* Lu5Ru2O12 (C2/m): DFT-r2SCAN Lu root mean square displacement (1D RMSD) at 0 K 0.029 Å, Ru root mean square displacement (1D RMSD) at 0 K 0.029 Å, O root mean square displacement (1D RMSD) at 0 K 0.054 Å
* monoclinic Ni₃PtO₂(BO₃)₂ (No. 12): r2SCAN+U Ni root mean square displacement (1D RMSD) at 0 K 0.038 Å, Pt root mean square displacement (1D RMSD) at 0 K 0.024 Å, B root mean square displacement (1D RMSD) at 0 K 0.050 Å, O root mean square displacement (1D RMSD) at 0 K 0.051 Å
* wurtzite BeO (P63mc): DFT-r2SCAN Be root mean square displacement (1D RMSD) at 0 K 0.055 Å, O root mean square displacement (1D RMSD) at 0 K 0.046 Å
* orthorhombic ScPtZn (No. 63): DFT-r2SCAN Sc root mean square displacement (1D RMSD) at 0 K 0.045 Å, Pt root mean square displacement (1D RMSD) at 0 K 0.032 Å, Zn root mean square displacement (1D RMSD) at 0 K 0.045 Å
* SrBiCuSe3 (P21/m): r2SCAN+rVV10 Sr root mean square displacement (1D RMSD) at 0 K 0.046 Å, Bi root mean square displacement (1D RMSD) at 0 K 0.036 Å, Cu root mean square displacement (1D RMSD) at 0 K 0.057 Å, Se root mean square displacement (1D RMSD) at 0 K 0.045 Å
* monoclinic Na₂SnTeO₆ (No. 14): DFT-r2SCAN Na root mean square displacement (1D RMSD) at 0 K 0.062 Å, Sn root mean square displacement (1D RMSD) at 0 K 0.029 Å, Te root mean square displacement (1D RMSD) at 0 K 0.026 Å, O root mean square displacement (1D RMSD) at 0 K 0.057 Å
* cubic Hf₆Pd₇Al₁₆ (No. 225): DFT-r2SCAN Hf root mean square displacement (1D RMSD) at 0 K 0.031 Å, Pd root mean square displacement (1D RMSD) at 0 K 0.036 Å, Al root mean square displacement (1D RMSD) at 0 K 0.049 Å
* LiBa2B5O10 (P21/m): DFT-r2SCAN Li root mean square displacement (1D RMSD) at 0 K 0.076 Å, Ba root mean square displacement (1D RMSD) at 0 K 0.038 Å, B root mean square displacement (1D RMSD) at 0 K 0.053 Å, O root mean square displacement (1D RMSD) at 0 K 0.058 Å
* trigonal ErCrTeO₆ (No. 163): r2SCAN+U Er root mean square displacement (1D RMSD) at 0 K 0.030 Å, Cr root mean square displacement (1D RMSD) at 0 K 0.036 Å, Te root mean square displacement (1D RMSD) at 0 K 0.027 Å, O root mean square displacement (1D RMSD) at 0 K 0.053 Å
* monoclinic Tl₂MnHf₂Se₆ (No. 12): r2SCAN+rVV10 Tl root mean square displacement (1D RMSD) at 0 K 0.046 Å, Mn root mean square displacement (1D RMSD) at 0 K 0.055 Å, Hf root mean square displacement (1D RMSD) at 0 K 0.036 Å, Se root mean square displacement (1D RMSD) at 0 K 0.043 Å
* monoclinic Cs₆Cr₂O₇ (No. 14): r2SCAN+U Cs root mean square displacement (1D RMSD) at 0 K 0.047 Å, Cr root mean square displacement (1D RMSD) at 0 K 0.043 Å, O root mean square displacement (1D RMSD) at 0 K 0.074 Å
* K6CdF8 (Fm-3m): DFT-r2SCAN K root mean square displacement (1D RMSD) at 0 K 0.061 Å, Cd root mean square displacement (1D RMSD) at 0 K 0.041 Å, F root mean square displacement (1D RMSD) at 0 K 0.070 Å
* trigonal CsNaPH (No. 156): r2SCAN+rVV10 Cs root mean square displacement (1D RMSD) at 0 K 0.052 Å, Na root mean square displacement (1D RMSD) at 0 K 0.077 Å, P root mean square displacement (1D RMSD) at 0 K 0.067 Å, H root mean square displacement (1D RMSD) at 0 K 0.182 Å
* niobium gallium carbide MAX phase: DFT-r2SCAN Nb root mean square displacement (1D RMSD) at 0 K 0.031 Å, Ga root mean square displacement (1D RMSD) at 0 K 0.045 Å, C root mean square displacement (1D RMSD) at 0 K 0.051 Å
* orthorhombic K₂LiAlP₂ (No. 72): DFT-r2SCAN K root mean square displacement (1D RMSD) at 0 K 0.063 Å, Li root mean square displacement (1D RMSD) at 0 K 0.091 Å, Al root mean square displacement (1D RMSD) at 0 K 0.052 Å, P root mean square displacement (1D RMSD) at 0 K 0.054 Å
* YMnTe3 (P21/m): r2SCAN+rVV10 Y root mean square displacement (1D RMSD) at 0 K 0.043 Å, Mn root mean square displacement (1D RMSD) at 0 K 0.050 Å, Te root mean square displacement (1D RMSD) at 0 K 0.041 Å
* cubic Ba₂AuP (No. 225): r2SCAN+rVV10 Ba root mean square displacement (1D RMSD) at 0 K 0.043 Å, Au root mean square displacement (1D RMSD) at 0 K 0.044 Å, P root mean square displacement (1D RMSD) at 0 K 0.059 Å
* cubic NiCu₇ (No. 225): DFT-r2SCAN Ni root mean square displacement (1D RMSD) at 0 K 0.041 Å, Cu root mean square displacement (1D RMSD) at 0 K 0.041 Å
* monoclinic Ca₂BiInO₆ (No. 14): DFT-r2SCAN Ca root mean square displacement (1D RMSD) at 0 K 0.049 Å, Bi root mean square displacement (1D RMSD) at 0 K 0.026 Å, In root mean square displacement (1D RMSD) at 0 K 0.032 Å, O root mean square displacement (1D RMSD) at 0 K 0.060 Å
* rhombohedral Mg₂Al₃CrS₈ (No. 166): DFT-r2SCAN Mg root mean square displacement (1D RMSD) at 0 K 0.055 Å, Al root mean square displacement (1D RMSD) at 0 K 0.052 Å, Cr root mean square displacement (1D RMSD) at 0 K 0.042 Å, S root mean square displacement (1D RMSD) at 0 K 0.049 Å
* Cu6MgO8 (Fm-3m): DFT-r2SCAN Cu root mean square displacement (1D RMSD) at 0 K 0.039 Å, Mg root mean square displacement (1D RMSD) at 0 K 0.053 Å, O root mean square displacement (1D RMSD) at 0 K 0.054 Å
* NiMnTeO6 (P42nm): r2SCAN+U Ni root mean square displacement (1D RMSD) at 0 K 0.036 Å, Mn root mean square displacement (1D RMSD) at 0 K 0.034 Å, Te root mean square displacement (1D RMSD) at 0 K 0.027 Å, O root mean square displacement (1D RMSD) at 0 K 0.052 Å
* tetragonal Y₅Al₃C₄ (No. 127): DFT-r2SCAN Y root mean square displacement (1D RMSD) at 0 K 0.036 Å, Al root mean square displacement (1D RMSD) at 0 K 0.052 Å, C root mean square displacement (1D RMSD) at 0 K 0.058 Å
* beta-indium(III) iodate: r2SCAN+rVV10 In root mean square displacement (1D RMSD) at 0 K 0.037 Å, I root mean square displacement (1D RMSD) at 0 K 0.037 Å, O root mean square displacement (1D RMSD) at 0 K 0.065 Å
* monoclinic Sr₃Ga₂As₄ (No. 15): r2SCAN+rVV10 Sr root mean square displacement (1D RMSD) at 0 K 0.046 Å, Ga root mean square displacement (1D RMSD) at 0 K 0.044 Å, As root mean square displacement (1D RMSD) at 0 K 0.043 Å
* trigonal BaMg₂P₂ (No. 164): r2SCAN+rVV10 Ba root mean square displacement (1D RMSD) at 0 K 0.039 Å, Mg root mean square displacement (1D RMSD) at 0 K 0.057 Å, P root mean square displacement (1D RMSD) at 0 K 0.051 Å
* rhombohedral Zn₂GaSbO₆ (No. 146): DFT-r2SCAN Zn root mean square displacement (1D RMSD) at 0 K 0.042 Å, Ga root mean square displacement (1D RMSD) at 0 K 0.036 Å, Sb root mean square displacement (1D RMSD) at 0 K 0.028 Å, O root mean square displacement (1D RMSD) at 0 K 0.053 Å
* orthorhombic Sr₂ZrO₄ (No. 55): DFT-r2SCAN Sr root mean square displacement (1D RMSD) at 0 K 0.038 Å, Zr root mean square displacement (1D RMSD) at 0 K 0.034 Å, O root mean square displacement (1D RMSD) at 0 K 0.056 Å
* monoclinic potassium lutetium pyrophosphate (No. 14): DFT-r2SCAN K root mean square displacement (1D RMSD) at 0 K 0.072 Å, Lu root mean square displacement (1D RMSD) at 0 K 0.032 Å, P root mean square displacement (1D RMSD) at 0 K 0.043 Å, O root mean square displacement (1D RMSD) at 0 K 0.064 Å
* orthorhombic Ca₄N₂S (No. 63): DFT-r2SCAN Ca root mean square displacement (1D RMSD) at 0 K 0.049 Å, N root mean square displacement (1D RMSD) at 0 K 0.063 Å, S root mean square displacement (1D RMSD) at 0 K 0.054 Å
* tetragonal copper(I) tetrathiomolybdate (No. 111): r2SCAN+rVV10 Cu root mean square displacement (1D RMSD) at 0 K 0.050 Å, Mo root mean square displacement (1D RMSD) at 0 K 0.037 Å, S root mean square displacement (1D RMSD) at 0 K 0.054 Å
* monoclinic Y₃VO₅(OH)₃ (No. 11): r2SCAN+U Y root mean square displacement (1D RMSD) at 0 K 0.035 Å, V root mean square displacement (1D RMSD) at 0 K 0.036 Å, O root mean square displacement (1D RMSD) at 0 K 0.058 Å, H root mean square displacement (1D RMSD) at 0 K 0.143 Å